compound  space group  system  theory  remark  result  measured
W2S3Se  -  sheet  LDA  -  lattice constant a 3.161 Å; lattice parameter b 5.469 Å; mean nearest-neighbor separation 2.408 Å; vertical height h between the lowest and highest atoms 3.281 Å  -
rutile MgF2  P4_2/mnm, tetragonal  -  PBE+D3  -  relative permittivity ε_r (electronic contribution, averaged over directions) 2.004  electronic permittivity = 1.91 (rutile)
NbWS3Se  P3m1  -  PBE+D3(BJ)  -  lattice constant a 3.260 Å; cell length c 12.13 Å; ρ 6.720 g/cc; mean nearest-neighbor separation 2.458 Å; shortest Nb nearest-neighbour distance 2.457 Å; largest Nb–ligand distance in the first coordination shell 2.459 Å  -
SnMgO2  -  sheet, +3% uniaxial strain along a shortest lattice vector, other dimensions held  PBE  doubtful  IP 3.8 eV  -
orthorhombic Ag2SO4  Fddd  -3% biaxial strain in the (100) plane, other dimensions held  r²SCAN  -  hole effective mass m_h* harmonically averaged over directions 1.313 m_0; energy relative to the unstrained structure 16.20 meV atom⁻¹; average in-plane stress (tensile positive) -6.281 GPa  -
ordered Cd0.75Zn0.25S  P-43m, cubic  under biaxial strain of +0.5% in the (001) plane  PBEsol  doubtful  relative permittivity ε_r (electronic contribution, averaged over directions) 6.369  -
Al2In2P3As  Pm, monoclinic  -  PBEsol  -  computed direct band gap 1.017 eV  -
AlIn2P2Sb  Imm2, orthorhombic  -  r²SCAN  -  conduction-band effective mass 0.10 m_0  -